First-principles data

Task: estimate the HSE06 hybrid DFT result for RaWO$_4$ (I4$_1$/a).
Answer: computed band gap E$_g$ 6.43 eV